Simulation summary

Q: What does r2SCAN+rVV10 give for the reaction [S]* + Ta(NtBu)(NMe2)3 → NMe2* + [S]Ta(NtBu)(NMe2)2* (Ta(NtBu)(NMe2)3 = (tert-butylimido)tris(dimethylamido)tantalum) at a full inhibitor layer of butanethiol (bound by BuSH → C4H9* + S* + ½ H2; 2.7 per nm²) on pristine W(110) (1.48 nm² cell) (remark: not checked against measurements; from a constrained structure, not a true saddle)?
A: The transition-state energy relative to the separated reactants is 1.29 eV and the E_a from the adsorbed state is 2.21 eV.

Task: estimate the scalar-relativistic ωB97M-V result for a free pair of neutral beryllium and thallium atoms (lowest electronic state found, relative to the separate atoms) (remark: not checked against measurements; lacks spin-orbit coupling, which matters here).
Answer: pair interaction energy at an interatomic distance of 0.7 Å 197.9 eV, pair interaction energy at an interatomic distance of 0.8 Å 122.1 eV, pair interaction energy at an interatomic distance of 0.9 Å 77.09 eV, pair interaction energy at an interatomic distance of 1 Å 49.97 eV, pair interaction energy at an interatomic distance of 1.1 Å 33.17 eV and pair interaction energy at an interatomic distance of 1.2 Å 22.39 eV

Task: estimate the scalar-relativistic CCSD(T) result for a free pair of neutral chromium and antimony atoms (lowest electronic state found, relative to the separate atoms) (remark: not checked against measurements).
Answer: pair interaction energy at an interatomic distance of 1.6 Å 13.12 eV, pair interaction energy at an interatomic distance of 1.8 Å 4.597 eV, pair interaction energy at an interatomic distance of 2 Å 0.730 eV, pair interaction energy at an interatomic distance of 2.2 Å -0.870 eV and pair interaction energy at an interatomic distance of 2.4 Å -1.415 eV

Task: estimate the r2SCAN+rVV10 result for a zero-bias junction of FE Hf₀.₅Zr₀.₅O₂(001) (Pca2_1) with Ta-terminated TaN(111) on both sides (8 cation planes thick, ordered alloy, rock-salt TaN strained to fit the film, abrupt single-domain model, polarization counted from cubic fluorite) (remark: this method missed its lab check; an electrode reconstructed; includes any change in the interface's bonding).
Answer: change in the interfacial barrier E_C − E_F on ferroelectric switching (P away from minus toward the electrode) -0.64 eV, n-type SBH difference between polarization states (away from minus toward the electrode, scaled to large film thickness) -0.56 eV and effective screening length λ_eff -0.045 Å

Task: estimate the rev-vdW-DF2 result for RuO₄(a) → RuO₃(a) + O(a) on the Ru(0001) surface with a preadsorbed hydrogen density of 11.8 atoms/nm² (1.02 nm² cell).
Answer: transition-state Ru–O bond length for the bond being broken 2.24 Å, imaginary frequency of the transition state (magnitude, rigid slab) 76 cm^-1, net QTAIM charge on the adsorbate in the transition state -1.78 e and ZPVE correction to the forward barrier height -0.01 eV

Task: estimate the r2SCAN ΔSCF on r2SCAN+rVV10 geometries result for an O atom (bonded to H and C, and to Ir of the surface) of intact adsorbed EtOH on bare Ir(111) surface (coverage 0.98 per nm²).
Answer: O 1s binding energy (referenced to the Fermi level, calibrated to one measured line) 532.65 eV

Task: estimate the PBEsol + Boltzmann transport with a constant mean free path result for Rh₃Se₈ (rhodium selenide) (R3̄) (r2SCAN structure) (remark: not checked against measurements).
Answer: [ρ(B) − ρ(0)]/ρ(0) (orbital, B ⊥ J, mean of three axes, Bλ = 100 T nm) 0.67 %, [ρ(B) − ρ(0)]/ρ(0) (orbital, B ⊥ J, mean of three axes, Bλ = 1000 T nm) 31 %, longitudinal orbital MR ratio [ρ(B) − ρ(0)]/ρ(0) at Bℓ = 100 T nm, three-axis mean 0.47 % and longitudinal orbital MR ratio [ρ(B) − ρ(0)]/ρ(0) at Bℓ = 1000 T nm, three-axis mean 14 %

Q: What does r2SCAN give for Cl_O in low-density a-InGaZnO₄ (5.53 g/cm³) (charge -1, as a chloride ion, with two electrons trapped near it, with Cl bonded to In at 2.49 Å) (remark: a learned potential made the glass; the ion has left its site, so it's more like an interstitial near a neutral vacancy; in a larger cell the conduction band may take its electrons)?
A: The highest harmonic wavenumber of the defect with the host atoms frozen is 256 cm^-1 and the Bader charge of that Cl is -0.71 e.

Task: estimate the r2SCAN result for an O atom (bonded to 1 In, 1 Ga and 1 Zn at 1.86 to 2.17 Å) in a-InGaZnO (In:Ga:Zn = 2:1:3) (defect-free, quenched sample 1) (remark: such values missed their lab check; a learned potential made the glass).
Answer: nuclear quadrupole coupling constant C_Q of ¹⁷O 2.87 MHz and η (EFG) 0.52

Task: estimate the r2SCAN+rVV10 result for B-doped layered hexagonal AlN (4.17% of cation sites, layers held flat) (stress-free, one quasi-random Al46B2N48 cell).
Answer: crystal volume per cation-sublattice site 19.17 Å3 and c-to-a ratio 1.292

Q: What does PBEsol (partly with r2SCAN force constants) + T-matrix and Boltzmann transport give for interstitial H in C (Fd-3m) (charge -1, no free-carrier scattering, 1e20 defects/cm³) (remark: the same calculation in r2SCAN missed its lab check on dopants that give free carriers; from a small supercell, whose images affect the defect strongly)?
A: The κ_ph at T = 200 K is 2200 W/(m K), the κ_ph at T = 400 K is 823 W/(m K) and the κ_ph at T = 600 K is 607 W/(m K).

Task: estimate the HISS result for O on Ge's site in diamond-cubic Ge (Fd-3m) (net spin 0 μB at charge 0 and 1 μB at charge -1) (remark: it has rearranged away from the named sites; from an extrapolated curve; such barriers missed their lab check, and real ones can be far lower).
Answer: ΔE_b for hole capture, q = -1 (classical, from potential energy curves along the configuration coordinate) 0.27 eV

Task: estimate the HISS result for the V_O–Zr_Hf pair in monoclinic HfO₂ (on the O site with 3 Hf neighbours at a mean 2.08 Å, net spin 0 μB at charge +2 and 1 μB at charge +1) (remark: the host also self-traps holes; such values missed their lab check).
Answer: vertical emission energy for radiative hole capture at charge state +1 2.89 eV and optical ionization energy (vertical) for hole detrapping from charge +2 5.47 eV

Task: estimate the detailed balance with unit sticking on RPBE//rev-vdW-DF2 result for SiO adsorbed on Mo(110) (remark: the same calculation in rev-vdW-DF2 missed its lab check on binding energies).
Answer: log₁₀ of the desorption rate coefficient in s⁻¹ at 200 °C -11.7, log₁₀ of the desorption rate coefficient in s⁻¹ at 300 °C -6.8 and log₁₀ of the desorption rate coefficient in s⁻¹ at 400 °C -3.4

Q: What does optB88-vdW//rev-vdW-DF2 give for CH3NCH2 adsorbed on Al-terminated RuAl(100) (remark: the same calculation in rev-vdW-DF2 missed its lab check)?
A: The energy of adsorption (negative = exothermic) is -1.72 eV and the E_form (ref. CH₄(g), NH₃(g), H₂(g)) is 1.33 eV.

Task: estimate the CCSD(T)//PBE0-D3(BJ) result for the gas-phase reaction Ba(OEt)2 → Ba(OH)(OEt) + C2H4 (remark: not checked against measurements).
Answer: heat of reaction at 298 K (ΔH, negative if exothermic) 52.0 kJ mol⁻¹